According to r2SCAN meta-GGA, Sr4Cu3Au in Pmm2 has a calculated band gap E_g of 0.00 eV.
According to r2SCAN meta-GGA, La2Ag2Au in Amm2 has a spectral extent of optical hyperbolicity of 0.00 eV and an average interband contribution to Im(ε) in the 800–2500 nm range of 43.